Simulation summary

DFT-PBE predicts that S_Br in a sheet of BrHf₂IN₂ (1 out of 4) has a ΔE_sub of 1.61 eV.

DFT-PBE predicts that I substituting for Cl in a sheet of ZrNCl (1 in 8) (remark: doubtful: it includes the strain energy of another functional's geometry) has a ΔE_sub of 1.01 eV.

MACE-MPA-0+D3(BJ) (machine-learned potential) predicts that Sn_In in indium gallium selenide (InGa₃Se₄) [P3m1] (1 out of 4) has a ΔE_sub of 0.22 eV.

DFT-PBEsol predicts that Sb_Ge in GeO₄Si [I4₁md] (1 out of 6) (remark: doubtful) has a ΔE_sub of 3.57 eV.

DFT-PBE predicts that Ge_Sb (next to 4 Al) in gallium aluminum antimonide (GaAl₂Sb₃) [I4̄m2] (1 out of 15) (remark: doubtful: it includes the strain energy of another functional's geometry) has a ΔE_sub of 0.89 eV.

DFT-PBE predicts that Ti_Ga (site 3 of 6) in AsGa₃Sb₂ [Pm] (1 out of 12) (remark: doubtful: it includes the strain energy of another functional's geometry) has a ΔE_sub of 1.12 eV.

DFT-PBEsol gives Si_As (site 1 of 2) in Al₇As₂P₂Sb₃ [Cm] (1 out of 6) a ΔE_sub of 1.79 eV.

PET-OMAD-S (machine-learned potential) predicts that Sn_Zr in CHfNZr [R3m] (1 out of 7) has a ΔE_sub of 5.82 eV.

PET-OMat-S (machine-learned potential) predicts that Hg substituting for Cu (site 1 of 2) in Cu4InGa3O8 [P2/m] (1 in 8) has a ΔE_sub of 1.45 eV.

DFT-PBEsol predicts that Sc_Ti in TiAl₃ intermetallic [C2/m] (1 out of 6) has a ΔE_sub of 0.28 eV.

PET-OMAD-S (machine-learned potential) gives Ga_Si (site 6 of 9) in GeSi₉ [Cm] (1 out of 27) a ΔE_sub of 0.29 eV.

r²SCAN+D3(BJ)-ATM gives As_Se in Mo₂SeTe₃ [P3m1] (1 out of 4) a ΔE_sub of 1.19 eV.

MACE-MPA-0 (machine-learned potential) predicts that Bi substituting for Sn (next to 6 S) in Sn4S7Te [R3m] (1 in 8) has a ΔE_sub of 0.56 eV.

DFT-r2SCAN gives Ga_Ge in GeSi₂ [P3̄m1] (biaxially strained by +1% in the (0001) plane ({111} in cubic notation), substituted fraction 1/8) (remark: doubtful: it includes the strain energy of another functional's geometry) a ΔE_sub of 0.49 eV.

DFT-PBE gives Zn_Al in calcium aluminum germanide (CaAl₂Ge₂) [P3̄m1] (1 out of 12) a ΔE_sub of 0.22 eV.

MACE-MPA-0 (machine-learned potential) predicts that Cu substituting for Co in CoNi2Al3 [P-3m1] (1 in 6) has a ΔE_sub of 0.58 eV.